First-principles data

When a Hf–N defect pair (Hf_Al–N_i) in w-aluminum nitride is calculated with HSE, the metastable (0/−1) defect level above the top of the valence band is 5.31 eV, the metastable (0/−1) defect level below the bottom of the conduction band is 0.28 eV, the metastable (−1/−2) defect level above the top of the valence band is 3.40 eV and the metastable (−1/−2) defect level below the bottom of the conduction band is 2.20 eV.